| formula | space group | method | result |
|---|---|---|---|
| Tl2MnBr4Cl2 | No. 139 | r²SCAN+U+rVV10 | mean electron effective mass 0.88 m_e |
| Mn2Pt9Ga | P4/mmm | r2SCAN | net magnetic moment 0.77 μB/atom |